First-principles data

PET-OMat-S (machine-learned potential) gives CoAlF₆ [R3̄] a polycrystalline shear modulus in the Voigt-Reuss-Hill approximation of 39.45 GPa, a Young's modulus (Voigt–Reuss–Hill average) of 85.53 GPa, a C11 of 80.79 GPa, a C12 of -18.43 GPa, a C13 of 26.95 GPa and a C33 of 105.6 GPa.
DFT (r2SCAN) gives Hg3STe2 [P3m1] a polycrystalline shear modulus in the Voigt-Reuss-Hill approximation of 12.06 GPa, a Young's modulus (Voigt–Reuss–Hill average) of 33.10 GPa, a C11 of 59.02 GPa, a C12 of 38.34 GPa, a C13 of 29.81 GPa and a C33 of 76.56 GPa.
SevenNet-l3i5 (machine-learned potential) predicts that NiMn₅ [P6̄2m] has a polycrystalline shear modulus in the Voigt-Reuss-Hill approximation of 79.36 GPa, a Young's modulus (Voigt–Reuss–Hill average) of 221.4 GPa, a C11 of 470.0 GPa, a C12 of 322.3 GPa, a C13 of 261.6 GPa and a C33 of 535.9 GPa.
MEAM (force field) predicts that Ni₁₂Co₃Mn [P4/mmm] has a polycrystalline shear modulus in the Voigt-Reuss-Hill approximation of 88.03 GPa, a Young's modulus (Voigt–Reuss–Hill average) of 228.9 GPa, a C11 of 264.7 GPa, a C12 of 153.7 GPa, a C13 of 154.1 GPa and a C33 of 264.3 GPa.
DFT (r2SCAN) predicts that InAlAu₂O₄ [R3̄m] has a polycrystalline shear modulus in the Voigt-Reuss-Hill approximation of 47.85 GPa, a Young's modulus (Voigt–Reuss–Hill average) of 130.6 GPa, a C11 of 215.2 GPa, a C12 of 99.98 GPa and a C13 of 115.7 GPa.
DFT (r2SCAN) gives NaAlS2 [P-3m1] a polycrystalline shear modulus in the Voigt-Reuss-Hill approximation of 41.72 GPa, a Young's modulus (Voigt–Reuss–Hill average) of 103.3 GPa, a C11 of 147.8 GPa, a C12 of 46.13 GPa and a C13 of 21.45 GPa.
PET-OMat-S (machine-learned potential) gives SrGeSe2 [Pmc21] a polycrystalline shear modulus in the Voigt-Reuss-Hill approximation of 20.81 GPa, a Young's modulus (Voigt–Reuss–Hill average) of 51.87 GPa, a highest zone-center phonon frequency of the computed cell of 244.5 cm-1, an isotropic Poisson ratio (VRH) of 0.246, a polycrystalline longitudinal elastic wave velocity v_l of 3.553 km s⁻¹ and a shear sound speed (polycrystalline) of 2.061 km s⁻¹.
EAM (force field) gives L12 AlCu₃ a polycrystalline shear modulus in the Voigt-Reuss-Hill approximation of 15.51 GPa, a Young's modulus (Voigt–Reuss–Hill average) of 43.88 GPa, a C11 of 91.65 GPa, a C12 of 82.78 GPa, a C44 of 33.34 GPa and an isotropic Poisson ratio (VRH) of 0.415. Measurements on AlCu3 (bcc, Im-3m) find a Young's modulus of 81.4 GPa (polycrystal, 873 K).
DFT (r2SCAN) predicts that ZnNaCs₂F₆ [Fm3̄m] has a polycrystalline shear modulus in the Voigt-Reuss-Hill approximation of 20.35 GPa, a Young's modulus (Voigt–Reuss–Hill average) of 52.65 GPa, an isotropic Poisson ratio (VRH) of 0.294, a polycrystalline longitudinal elastic wave velocity v_l of 3.841 km s⁻¹, a shear sound speed (polycrystalline) of 2.076 km s⁻¹ and a θ_D^el of 271.1 K.
SevenNet-l3i5 (machine-learned potential) gives Pd3Ni5 [Cmmm] a polycrystalline shear modulus in the Voigt-Reuss-Hill approximation of 61.47 GPa, a Young's modulus (Voigt–Reuss–Hill average) of 165.3 GPa, an isotropic Poisson ratio (VRH) of 0.345, a polycrystalline longitudinal elastic wave velocity v_l of 5.113 km s⁻¹, a shear sound speed (polycrystalline) of 2.487 km s⁻¹ and a θ_D^el of 355.7 K.
optPBE-vdW predicts that CuAuS [Cmcm] has a polycrystalline shear modulus in the Voigt-Reuss-Hill approximation of 16.77 GPa, a Young's modulus (Voigt–Reuss–Hill average) of 45.71 GPa, an isotropic Poisson ratio (VRH) of 0.363, a polycrystalline longitudinal elastic wave velocity v_l of 3.056 km s⁻¹ and a shear sound speed (polycrystalline) of 1.418 km s⁻¹.
GFN1-xTB (tight binding) gives Al₄NP₂As [Pmm2] a polycrystalline shear modulus in the Voigt-Reuss-Hill approximation of 32.68 GPa, a Young's modulus (Voigt–Reuss–Hill average) of 85.32 GPa, an isotropic Poisson ratio (VRH) of 0.306, a Vickers hardness H_V from an empirical formula of 4.934 GPa, a polycrystalline longitudinal elastic wave velocity v_l of 6.406 km s⁻¹ and a shear sound speed (polycrystalline) of 3.390 km s⁻¹.